First-principles data

[r²SCAN + SOC] tetragonal GaReSi (space group P4/nmm, #129) (remark: The undoped crystal's own electrons and holes change the coefficient by 10 μV/K or more up to 10¹⁸ per cm³ at 300 K, up to 10¹⁹ at 600 K and up to 10²⁰ at 900 K, and the second set's often at heavier doping and lower temperature too. Those values hang on the gap, and on giving electrons and holes the same relaxation time. HSE06 gives these bands a gap of 0.63 eV): ni(300 K) = 1.2e+17 cm^-3, ni(600 K) = 5.4e+18 cm^-3, ni(900 K) = 2.5e+19 cm^-3
[HSE06 + SOC] kesterite AgCuSe4SnZn: ni(600 K) = 9.6e+15 cm^-3, ni(900 K) = 2.4e+17 cm^-3